Simulation summary

Hf$_3$ZrC$_2$Sn$_2$(11-20) surface (space group P3m1, trigonal), 6.6 Å film by HSE06 => work function 3.4 eV
bcc gold(311) surface, 12.2 Å film by HISS => density of states within about 0.2 eV of the Fermi level 0.222 states/eV per atom
Pt$_3$TiSi$_6$(11-20) surface (space group P3m1, trigonal), 7.6 Å film by HSE06 => density of states within about 0.2 eV of the Fermi level 0.307 states/eV per atom
AgYSSe (space group P2$_1$, monoclinic) by HSE06 => formation energy -1.5 eV per atom
ZnCu$_2$SiS$_2$Te$_2$ (space group Fmm2, orthorhombic), substitutional I on the Te site, 1 in 8 by HSE06 => substitution energy 1.3 eV
CoSc (space group Pm-3m, cubic), substitutional W on the Sc site, 1 in 16 by LDA (remark: doubtful: the moment doesn't fit the electron count, so bands are partly filled on this k-mesh) => net spin moment of the cell 3.693 μB, largest spin moment on one atom 0.327 μB
AlGa$_3$P$_2$Sb$_2$ (space group P3m1, trigonal) by PET-OMAD-S (machine-learned potential) => elastic constant C44 25.73 GPa, Poisson's ratio (Hill average) 0.287, Vickers hardness (empirical estimate) 4.520 GPa, longitudinal speed of sound in a polycrystal 4.651 km/s, transverse speed of sound in a polycrystal 2.540 km/s, elastic Debye temperature 291.4 K
Al$_3$GaIn$_3$N$_7$ (space group Cm, monoclinic) by r²SCAN => lattice constant a 14.40 Å, lattice constant b 3.277 Å, lattice constant c 8.033 Å
BaPd2Au (space group R-3m), (11-20) surface, 11.6 Å film by r2SCAN+SOC => calculated band gap 0.0 eV
V$_2$RuBaO$_8$(10-10) surface (space group P-3m1, trigonal), 9.5 Å film by r2SCAN+D3(BJ)-ATM (remark: doubtful: it includes the strain energy of another functional's geometry) => surface energy 1.4 J/m²
TaSr$_2$N$_3$ (space group C2/c, monoclinic), substitutional Se on the N site (site 1 of 4), 1 in 12 by HSE06 => calculated widest gap near the Fermi level 2.175 eV, calculated gap between filled and empty levels 0.591 eV, net spin moment of the cell 1 μB, largest spin moment on one atom 0.126 μB
Zn$_2$Cd$_3$Te$_5$ (space group I-4m2, tetragonal) by rev-vdW-DF2 => hole mass (harmonic mean over directions) 0.146 m_e
Ti5Co3 (space group P4/mmm), Ni substituting for Co (13-fold site), 1 in 12 by SOGGA (remark: doubtful: it includes the strain energy of another functional's geometry) => substitution energy 0.0 eV
NbTaY$_2$Si$_2$ (space group P-4m2, tetragonal), neutral native Y interstitial, 24-atom cell by r2SCAN+D3(BJ)+SOC => density of states within about 0.4 eV of the Fermi level 0.567 states/eV per atom
Ti$_4$SrBa$_5$O$_{14}$ (space group Amm2, orthorhombic) by r²SCAN (remark: doubtful) => hole mass (harmonic mean over directions) 1.432 m_e
MoAlSb (space group I4mm), (100) surface, 3.4 Å film by r²SCAN => surface energy 1.7 J/m²